Simulation summary

olivine-type Mg₂GeS₄, Sb atom occupying a Ge lattice site (Sb_{Ge}), at the chemical potential limit most favorable to the defect by r2SCAN with HSE06 band edges → formation energy with Fermi level in mid gap 0.92 eV
tetragonal CuFe₂InSe₄(110) slab [I4̄2m, tetragonal], outermost layer Se, subsurface 2 Fe, from the bulk band edges by HSE06 → electron affinity 4.37 eV
monoclinic Ba₁₂V₄O₁₉(001) slab [C2/m, monoclinic], outermost layer Ba, subsurface Ba₂O by r2SCAN → work function 2.55 eV
ullmannite nickel antimony sulfide(210) slab, outermost layer 2 S, subsurface Ni by r2SCAN → surface energy 0.69 J/m2
orthorhombic Sc₂SeS₂ [Immm, orthorhombic], Se interstitial (Seᵢ) by HSE06 (remark: further charges may be stable) → transition level above valence band (+4/+3) 0.12 eV, transition level below conduction band (+4/+3) 2.01 eV, transition level above valence band (+3/+2) 0.24 eV, transition level below conduction band (+3/+2) 1.89 eV, transition level above valence band (+2/0) 0.28 eV, transition level below conduction band (+2/0) 1.85 eV
cubic NpPd₃ by r2SCAN → net magnetic moment 0.00 μB/atom
trigonal SrMg₂N₂ [P3̄m1, trigonal], Mg-on-Sr antisite (Mg_{Sr}), at the chemical potential limit most favorable to the defect by r2SCAN with HSE06 band edges → formation energy with Fermi level at valence band top (charge +2) 2.20 eV, formation energy with Fermi level at valence band top (charge 0) 1.31 eV, formation energy with Fermi level at valence band top (charge -1) 4.68 eV
CaBiCuS3 [P21/m], (100) surface, ending in Cu over S by r2SCAN → empty surface states below conduction bottom 0.16 eV, tensile surface stress averaged over directions 1.0 N/m
monoclinic V₂O₃(SeO₃)₂ [P2₁/c, monoclinic], Li interstitial defect (Liᵢ) by HSE06 (remark: further charges may be stable) → transition level above valence band (+1/0) 2.21 eV, transition level below conduction band (+1/0) 1.09 eV
rhombohedral Ba₃In₄O₉ [R32, rhombohedral], O-site vacancy (V_{O}), 9d (0.46, 0, 0), at the defect's most favourable chemical potentials by r2SCAN with HSE06 band edges (remark: further charges may be stable; The perfect crystal gains by a distortion that a defect or a carrier set off in another calculation, so it is probably unstable at 0 K, and these numbers are for the undistorted form) → formation energy with Fermi level at valence band top (charge +2) -3.92 eV, formation energy with Fermi level at valence band top (charge +1) -1.27 eV, formation energy with Fermi level at valence band top (charge 0) 1.42 eV
orthorhombic cobalt diantimonide(110) slab, outermost layer Sb, subsurface Sb and 2 Co by r2SCAN → work function 4.45 eV
AgAuO2 [P21/c], C on O's site by r2SCAN with HSE06 band edges (remark: further charges may be stable) → transition level above valence band (0/-1) 1.40 eV, transition level below conduction band (0/-1) 0.41 eV